Q: What does DFT-r2SCAN give for Nd2Ni2Ag (Cmmm, No. 65)?
A: The density is 8.15 g/cm³, the energy above competing phases is -11 meV/atom and the states at Fermi level is 0.81 per eV per atom.

Task: estimate the DFT-r2SCAN result for CdHfO3 (Pnma).
Answer: density 9.05 g/cm³, energy above competing phases 18 meV/atom and cohesive energy 5.96 eV/atom

Q: What does DFT-r2SCAN give for Cs2HgO2 (I4/mmm, No. 139)?
A: The density is 5.83 g/cm³, the energy above competing phases is -238 meV/atom and the cohesive energy is 2.66 eV/atom.

Task: estimate the r2SCAN+rVV10 result for CsSb2O4(PO4) (C2/m, No. 12).
Answer: density 4.61 g/cm³, energy above competing phases -19 meV/atom and cohesive energy 4.70 eV/atom

Task: estimate the DFT-r2SCAN result for SrP (P-62m, No. 189).
Answer: density 3.46 g/cm³, energy above competing phases -26 meV/atom and cohesive energy 3.84 eV/atom

Task: estimate the DFT-r2SCAN result for RuPt7 (Fm-3m, No. 225).
Answer: density 20.06 g/cm³, energy above competing phases 35 meV/atom, cohesive energy 5.73 eV/atom and states at Fermi level 1.49 per eV per atom

Q: What does DFT-r2SCAN give for Zr2AgCd (P4mm, No. 99)?
A: The density is 7.93 g/cm³, the energy above competing phases is 12 meV/atom, the cohesive energy is 3.95 eV/atom and the states at Fermi level is 0.54 per eV per atom.

Q: What does DFT-r2SCAN give for FeSn4 (P4/mmm)?
A: The density is 7.29 g/cm³, the energy above competing phases is 136 meV/atom, the cohesive energy is 3.41 eV/atom and the states at Fermi level is 0.35 per eV per atom.